First-principles data

PBEsol gives a Sn-on-Cd substitution (Sn_Cd) in ordered PtCd0.5Zn0.5 (P4/mmm) (1/8 substitution) a density of states within about 0.4 eV of the Fermi energy of 0.225 states/eV per atom.

LDA gives a Pb-on-Sn substitution (Pb_Sn) in cubic Nb3Sn (1/8 substitution) (remark: doubtful) a density of states within about 0.4 eV of the Fermi energy of 1.059 states/eV per atom.

PBE gives a neutral Al-on-Cu antisite in AuCuAl4 (I422) (24-atom cell) a density of states within about 0.4 eV of the Fermi energy of 0.290 states/eV per atom.

TPSS predicts that ZrVS8 (P422) has a density of states within about 0.4 eV of the Fermi energy of 0.287 states/eV per atom.

r2SCAN predicts that substitutional Pt (Pt_Ru) in Ru (1/36 substitution) has a density of states within about 0.4 eV of the Fermi energy of 0.790 states/eV per atom.

PBEsol predicts that Sb (C2/m) (with +0.75% equibiaxial strain applied parallel to (11-20)) (remark: doubtful) has a density of states within about 0.4 eV of the Fermi energy of 0.183 states/eV per atom.

PBEsol gives a neutral vacant Nb site (Va_Nb) in delta′-NbN (P63/mmc) (36-atom supercell) a density of states within about 0.4 eV of the Fermi energy of 0.265 states/eV per atom.

PBE+SOC predicts that a Ga-on-Si substitution (Ga_Si) (site 1 of 2) in MoSiC2 (P3m1) (x_Ga = 25%) has a density of states within about 0.4 eV of the Fermi energy of 0.443 states/eV per atom.